* cubic SrGa2O4 (space group #227): r2SCAN lowest q = 0 optical phonon frequency ν_opt (minus sign if imaginary) 119.3 cm⁻¹, direction-averaged optical dielectric constant 3.800, long-wavelength refractive index n∞ averaged over polarisation directions 1.950, birefringence Δn (ne − no) 0.000
* tetragonal NbCu2 (space group #139), fixed NbNi2 cell: PBEsol lowest q = 0 optical phonon frequency ν_opt (minus sign if imaginary) 207.8 cm⁻¹